Calculated properties

When a bilayer of H-MoSeTe (Se-Mo-Te from the bottom) midway between AbA BaB and AbA CbC stacking (sites lettered from the bottom, anions in capitals) is calculated with optB86b-vdW (remark: not checked against measurements; sensitive to the choice of valence shells), the energy relative to AbA BaB stacking is 30.91 meV per unit cell and the vertical distance between the nearest atomic planes of adjacent layers is 3.446 Å.

We ran HSE06-D3(BJ) on r2SCAN+rVV10 geometries on a bilayer of H-WSeTe (Se-W-Te from the bottom) on H-WSeTe (Te-W-Se from the bottom) midway between AbA BaB and AbA CbC stacking (sites lettered from the bottom, anions in capitals) (remark: not checked against measurements; sensitive to the layer spacing, which this method didn't relax) and found that its energy relative to AbA BaB stacking is 35.08 meV per unit cell.

When an antiparallel bilayer of H-WTe2 with its upper layer shifted 5/12 of the cell's long diagonal from AbA AcA stacking (sites lettered from the bottom, anions in capitals, AbA BaB is at 1/3) is calculated with r2SCAN+rVV10 (remark: not checked against measurements), the energy relative to AbA BaB stacking is 16.06 meV per unit cell and the vertical distance between the nearest atomic planes of adjacent layers is 3.619 Å.